Computed values

| compound | space group | case | theory | remark | result | experiment |
|---|---|---|---|---|---|---|
| MgB2O3F(OH) | P21/c | - | HSE06+D3 | - | calculated energy gap 7.76 eV | - |
| Na4Ni3MnO8 | R-3m | - | r²SCAN | the magnetic order is undecided | maximum on-site magnetic moment 2.53 Bohr magnetons; J<sub>s</sub> 0.07 T; abs(P(E<sub>F</sub>)) 79 %; energy of the lowest non-ferromagnetic order relative to the ferromagnetic state -3 meV per magnetic atom | - |
| MgLu<sub>2</sub>BaO<sub>5</sub> | Cmcm | spin-paired calculation | HSE06 | - | calculated minimum vertical gap between the valence and conduction bands 5.18 eV; mass density 7.83 g/cm3 | - |
| brucite (magnesium dihydroxide) | - | spin-paired calculation | r²SCAN+rVV10 | - | mass density 2.47 g/cm3; cohesive energy (E<sub>coh</sub>) 4.35 eV/atom | Mg(OH)2 (P-3m1): cohesive energy = 2005.9 kJ/mol (enthalpy of atomisation at 298 K); Mg(OH)2 (brucite, P-3m1): density = 2.37 g/cm³ (298 K) |